First-principles data

Formula; Symmetry; Theory; Result
BiSn3Pt4La2; P-4m2, tetragonal; r2SCAN; "per-atom electron population of the occupied Bi(6p) states 3.2; mean energy of the filled bismuth 6p states measured from the Fermi level -3.97 eV"
SrInGa; Imm2; r2SCAN; "per-atom electron population of the occupied In(5s) states 1.2; mean energy of the filled indium 5s states measured from the Fermi level -5.99 eV; per-atom electron population of the occupied In(5p) states 2.5; mean energy of the filled indium 5p states measured from the Fermi level -2.59 eV; per-atom electron population of the occupied Ga(4s) states 1.2; mean energy of the filled gallium 4s states measured from the Fermi level -6.53 eV"
PtCuBi2O6; P21/c, monoclinic; r2SCAN+U; "per-atom electron population of the occupied Pt(5d) states 7.6; band center ε_5d − E_VBM of occupied Pt states -3.92 eV; per-atom electron population of the occupied O(2p) states 5.0; band center ε_2p − E_VBM of occupied O states -3.62 eV"
Na2YGaI6; R3; r2SCAN+rVV10; "per-atom electron population of the occupied Y(4d) states 1.8; per-atom electron population of the occupied Ga(4s) states 1.9; band center ε_4s − E_VBM of occupied Ga states -3.24 eV; per-atom electron population of the occupied Ga(4p) states 1.1; per-atom electron population of the occupied I(5p) states 5.4; band center ε_5p − E_VBM of occupied I states -1.80 eV"
C10H8FNO2S; P-1; r2SCAN+rVV10; "per-atom electron population of the occupied N(2p) states 3.5; band center ε_2p − E_VBM of occupied N states -2.60 eV; per-atom electron population of the occupied S(3p) states 1.7; band center ε_3p − E_VBM of occupied S states -6.76 eV; per-atom electron population of the occupied F(2p) states 5.3; band center ε_2p − E_VBM of occupied F states -5.17 eV"
EuRbFr2Cl6; R-3m, rhombohedral; r2SCAN+rVV10; "per-atom electron population of the occupied Rb(4p) states 6.0; band center ε_4p − E_VBM of occupied Rb states -8.37 eV; per-atom electron population of the occupied Eu(5d) states 1.8; per-atom electron population of the occupied Eu(4f) states 6.2; band center ε_4f − E_VBM of occupied Eu states -0.93 eV; per-atom electron population of the occupied Cl(3p) states 5.6"
Ca5Bi6O8Cl12; Immm; r2SCAN; "per-atom electron population of the occupied Bi(6s) states 1.8; band center ε_6s − E_VBM of occupied Bi states -7.97 eV; per-atom electron population of the occupied Bi(6p) states 1.4; band center ε_6p − E_VBM of occupied Bi states -3.10 eV; per-atom electron population of the occupied O(2p) states 5.0; band center ε_2p − E_VBM of occupied O states -2.19 eV"
tetragonal AlNaH4; -; r2SCAN; "per-atom electron population of the occupied Al(3p) states 1.8; band center ε_3p − E_VBM of occupied Al states -1.53 eV; per-atom electron population of the occupied H(1s) states 1.3; band center ε_1s − E_VBM of occupied H states -1.63 eV"
Ga3PtBa3; C2/m, monoclinic; r2SCAN; "per-atom electron population of the occupied Ga(4p) states 2.6; mean energy of the filled gallium 4p states measured from the Fermi level -1.78 eV"
Sc2Y; C2/m, monoclinic; r2SCAN; "per-atom electron population of the occupied Y(4d) states 2.3; mean energy of the filled yttrium 4d states measured from the Fermi level -1.05 eV; per-atom electron population of the occupied Sc(3d) states 1.8; mean energy of the filled scandium 3d states measured from the Fermi level -0.78 eV"
In2Pt6H; Fm-3m, cubic; r2SCAN; "per-atom electron population of the occupied H(1s) states 1.1; mean energy of the filled hydrogen 1s states measured from the Fermi level -8.19 eV"
Ir2Co; I4/mmm, tetragonal; r2SCAN; "per-atom electron population of the occupied Co(3d) states 7.6; mean energy of the filled cobalt 3d states measured from the Fermi level -2.78 eV; per-atom electron population of the occupied Ir(5d) states 7.9; mean energy of the filled iridium 5d states measured from the Fermi level -3.78 eV"